With DFT (PBE), we obtain for TaO₂(ClO₂) (space group P2₁) (remark: without LO-TO splitting) a top zone-centre optical mode of 908 cm^-1.
With DFT (PBEsol), we obtain for LiTcO₄ (space group Fd-3m) a high-frequency dielectric constant ε∞ of 3.00, a frequency of the lowest Γ-point optical mode of 87 cm^-1, a highest zone-centre phonon wavenumber with the longitudinal-optical (LO) correction of 979 cm^-1 and a spectral width with ε′ < 0 between 770 and 1250 cm⁻¹ of 57 cm^-1.
With hybrid DFT (HSE06), we obtain for K₂InNbS₄ (space group I-42m) a computed direct band gap of 2.27 eV.
Calculations on Sr3GeNb2O10 (space group Cmcm) with DFT (r2SCAN) yield a mean atomic volume of 12.9 Å³ per atom.